half-Heusler MgNiSb, temperature: 300; Boltzmann equation in r²SCAN; average relative linewidth ⟨Γ/ω⟩ at 300 K from the r2SCAN phonon Boltzmann equation: 1.43 %; fractional contribution of intermode tunnelling to κ_ph at T = 300 K from the phonon Boltzmann equation in r2SCAN: 0.54 %